Computed values

4H-SiC, substitutional magnesium on the carbon site, 4H structure, C(k) site, net charge +2, spin 2S = 2, Mg off-center after relaxation, free-carrier scattering omitted, 1E20 defects/cc, isotropic average by PBEsol (partly with r2SCAN force constants) + T-matrix and Boltzmann transport (remark: the same calculation in r2SCAN missed its lab check on dopants that give free carriers; the defect's scattering is probably a little low; leaves out scattering by the defect's spin or reorientation; may not be converged in the phonon mesh; from a small supercell, whose images affect the defect strongly) -> κ_lat at 300 K with the defect modeled as a pure force-constant perturbation 140 W/(m K)
zinc-blende GaP (space group F-43m), Co on Ga's site, charge -1, 3 unpaired electrons, no free-carrier scattering, 1e20 defects/cm³ by PBEsol (partly with r2SCAN force constants) + T-matrix and Boltzmann transport (remark: the same calculation in r2SCAN missed its lab check on dopants that give free carriers; the defect's scattering is probably a little low; leaves out scattering by the defect's spin or reorientation; the change in the bonds probably reaches beyond the atoms calculated) -> lattice contribution to thermal conductivity at 300 K including boundary scattering with L_b = 20 nm 7.36 W/(m K), lattice contribution to thermal conductivity at 300 K including boundary scattering with L_b = 100 nm 18.3 W/(m K), lattice contribution to thermal conductivity at 300 K including boundary scattering with L_b = 1000 nm 44.2 W/(m K)
α-Ga₂O₃, substitutional iron on the gallium site, neutral defect with 5 unpaired electrons, directionally averaged by r2SCAN + T-matrix and Boltzmann transport (remark: this method missed its lab check; leaves out scattering by the defect's spin or reorientation) -> lattice thermal conductivity (LTC) with 1 × 10^17 defects/cm^3 at T = 300 K 16.3 W/(m K), phononic thermal conductivity at 300 K with 1 × 10¹⁸ defects per cubic centimeter 16.3 W/(m K), κ_lat(300 K) at a defect concentration of 1×10¹⁹ cm⁻³ 16.3 W/(m K), κ_L at 300 K with 1 × 10²⁰ defects/cm³ 16.3 W/(m K), lattice thermal conductivity (LTC) with 1 × 10^21 defects/cm^3 at T = 300 K 15.6 W/(m K)
Si, indium on a lattice site, N_defect = 1e20 cm^-3, charge state -1, free-carrier scattering omitted by HSE06 (partly with r2SCAN force constants) + T-matrix and Boltzmann transport (remark: the same calculation in r2SCAN missed its lab check on dopants that give free carriers) -> phonon thermal conductivity at 300 K with the defect's mass mismatch but unchanged force constants 81.8 W/(m K), κ_lat at 300 K with the defect modeled as a pure force-constant perturbation 131 W/(m K)